formula, symmetry, method, remark, ΔE (vs. P21/c phase) [meV per atom]
ZrS2, P42/nmc, r²SCAN, doubtful: it includes the strain energy of another functional's geometry, 171.1
t-HfO2, -, GGA-PBEsol, -, 46.46
TcO2, "I4_1/amd, tetragonal", MACE-MPA-0 (machine-learned potential), -, 193.0
K2NiF4-type Ca2GeO4, I4/mmm, rigid-ion Morse (force field), -, -110.6
tetragonal WO3, "P4/nmm, tetragonal", PET-OMAD-S (machine-learned potential), -, 4.63
rutile-type ZrO2, -, SevenNet-0 (machine-learned potential), -, 42.73
NaSb, P63/mmc, AM05, doubtful: it includes the strain energy of another functional's geometry, 681.8
ZrSe2, "Pca2_1, orthorhombic", MACE-MPA-0 (machine-learned potential), doubtful: it includes the strain energy of another functional's geometry, 37.75
MoO3-II, -, r²SCAN, doubtful: it includes the strain energy of another functional's geometry, 27.80